DFT results

cyclo[C(CH3)N(CH3)SiN(CH3)] adsorbed on Ni(111) was studied in rev-vdW-DF2, where its minimum adsorbate–surface C–Ni distance equals 2.00 Å, its minimum adsorbate–surface N–Ni distance equals 1.97 Å, its minimum adsorbate–surface Si–Ni distance equals 2.22 Å, its carbon–carbon bond length in the adsorbate equals 1.51 Å, its maximum C-N bond length within the adsorbate equals 1.47 Å and its length of the N–Si bond in the adsorbed state equals 1.88 Å.